DFT results

HSE06 ΔSCF on r2SCAN geometries run on InGaZnO₄ in the amorphous phase, Zn atom (neighbours O at 1.94, 1.96, 1.97 and 2.13 Å; nearest metal Zn at 2.87 Å; 2.11 Å from the defect) at an O vacancy (charge +2; the missing O was bonded to 1 In and 3 Zn; nearest metals Zn at 2.0 Å, Zn at 2.1 Å, In at 2.3 Å, Zn at 2.6 Å and In at 3.2 Å) (remark: not checked against measurements; a learned potential made the glass; without the cell's charged background, about 0.2 eV higher per unit of positive charge) finished: core-level Zn 2p binding-energy shift (relative to its element's mean in the defect-free film) = 0.27 eV